Calculated properties

We ran rev-vdW-DF2 on the reaction HCHO* → CH2* + O* on Ru(0001) precovered with 1.9 (Cp) per nm² (1.59 nm² cell) (remark: this method missed its lab check on clean surfaces' barriers; any barrier to entering the layer is left out) and found that its TS energy vs. gas-phase reactant is -0.50 eV.

We ran r2SCAN+rVV10//rev-vdW-DF2 on the reaction Ir(MeCp)(cod)* → Ir(MeCp)* + cod* on Ir(111) precovered with 7.4 O per nm² (1.61 nm² cell, cod: 1,5-cyclooctadiene) (remark: the same calculation in rev-vdW-DF2 missed its lab check on clean surfaces' barriers; DFT didn't follow the whole path) and found that its TS energy vs. gas-phase reactant is 0.39 eV.

When the reaction MoO2(acac)2* → MoO2(CH3C(O)CC(CH3)O)(acac)* + H* on Mo(110) precovered with 4.6 H per nm² (1.75 nm² cell, acac: acetylacetonate) is calculated with optB88-vdW//rev-vdW-DF2 (remark: the same calculation in rev-vdW-DF2 missed its lab check on clean surfaces' barriers), the TS energy vs. gas-phase reactant is -5.11 eV and the transition-state destabilization relative to the clean surface, both energies referenced to the gas (positive = less stable) is 0.16 eV.

When the reaction Rh(CH2CHCHCH2)(Cp)* → Rh(CH2CHCHCH)(Cp)* + H* on Rh(111) precovered with 5.7 NH per nm² (1.57 nm² cell) is calculated with optB88-vdW//rev-vdW-DF2 (remark: the same calculation in rev-vdW-DF2 missed its lab check on clean surfaces' barriers), the TS energy vs. gas-phase reactant is -0.10 eV.